Crystal, Symmetry, Theory, Result
SrScBS4, P2_1/m, r2SCAN meta-GGA, energy above hull (E_hull) 81 meV/atom; cohesive energy 5.03 eV/atom; ρ 3.23 g/cm³
tetragonal Mn3Ge, -, r2SCAN meta-GGA, "ε′(633 nm) 4.9; optical dielectric constant (imaginary part, 633 nm) 22"
Ba2La(CO3)3F, P21/m, r2SCAN meta-GGA, energy spacing of the two uppermost valence bands 0.18 eV
C28H22CuN4O6, P-1, r²SCAN+rVV10 shifted to the HSE06 gap, "refractive index n at 40° from [100] (λ = 589 nm) 1.65; n(589 nm) at 21° from the b axis 1.90; n (λ = 589 nm, E at 22° to c) 2.29"
CrFeAl2, Fm-3m, r²SCAN with spin–orbit coupling, orbital moment per Cr atom (M ∥ a) -0.002 Bohr magnetons; orbital moment per Fe atom (M ∥ a) 0.009 Bohr magnetons
VRh2Pt, Amm2, r2SCAN meta-GGA, "plasma frequency 3.82 eV; rms band velocity at the Fermi level 3.17 ×10⁵ m/s; ρλ 12.0 ×10⁻¹⁶ Ω m²; lowest Drude plasma frequency 3.63 eV; ωp,max 4.16 eV; figure of merit ρλ along the optimal transport axis 10.3 ×10⁻¹⁶ Ω m²"
Zr4Mn7Ge6, Im-3m, r²SCAN with spin–orbit coupling, orbital moment per Zr atom (M ∥ a) -0.004 Bohr magnetons
Ba3LaInSe6, R-3c, r²SCAN+rVV10, In–Se nearest-neighbor distance 2.78 Å; La–Se nearest-neighbor distance 3.00 Å; Ba–Se nearest-neighbor distance 3.32 Å
CsRbTiTe3, C2/m, r²SCAN+rVV10 shifted to the HSE06 gap, static index of refraction (electronic only) 2.33; electronic part of the relative permittivity (εel) 5.44; n at 589 nm 2.76; long-wavelength birefringence 0.231; birefringence (λ = 589 nm) 1.066; energy at which direct absorption first reaches 1 per micrometre 1.72 eV
Na4Sc3NpSe8, R-3m, r²SCAN shifted to the HSE06 gap, static index of refraction (electronic only) 2.48; electronic part of the relative permittivity (εel) 6.14; n at 589 nm 2.78; long-wavelength birefringence 0.314; birefringence (λ = 589 nm) 0.517; energy at which direct absorption first reaches 1 per micrometre 1.70 eV
CaCo6As4, P-6m2, r2SCAN meta-GGA, "plasma frequency 1.75 eV; rms band velocity at the Fermi level 1.75 ×10⁵ m/s; ρλ 33.4 ×10⁻¹⁶ Ω m²; lowest Drude plasma frequency 0.94 eV; ωp,max 2.72 eV; figure of merit ρλ along the optimal transport axis 15.6 ×10⁻¹⁶ Ω m²"
titanium(IV) pyrophosphate, C2/c, r²SCAN with spin–orbit coupling, spin splitting of the valence band 0.00 meV; valence-band spin-splitting coefficient α 0.00 eV Å; conduction-band spin splitting 0.00 meV; SOC-induced spin-splitting parameter α (conduction band) 0.00 eV Å
VRuRh, P6_3/mmc, r2SCAN meta-GGA, "ε′(633 nm) 4.1; optical dielectric constant (imaginary part, 633 nm) 69"
Mg2Rh4In2B, I4/mmm, r2SCAN meta-GGA, absolute value of the nuclear quadrupole coupling constant of boron 1.83 MHz; max. NQR freq. (B) 0.915 MHz
La5Ge3P, P63/mcm, r2SCAN meta-GGA, mean Bader charge on lanthanum atoms 1.45 e; mean Bader charge on germanium atoms -1.86 e; mean Bader charge on phosphorus atoms -1.66 e
RbAsPo2, R-3m, r²SCAN+rVV10, effective mass of holes in the a–b plane 0.59 m_0; hole effective mass along the c axis 9.3 m_0